Simulation summary

Q: What does r2SCAN give for magnesium replacing silicon neighboring magnesium replacing silicon in 4H-SiC (on the hexagonal site of Si and the quasi-cubic site of Si, net spin 2 μB at charge 0 and 3 μB at charge -1, in a metastable form at charge -1) (remark: the spin is unsure; may be a broken-symmetry spin state; such barriers missed their lab check, and real ones can be far lower)?
A: The Marcus capture barrier (hole capture at charge -1) is 0.05 eV.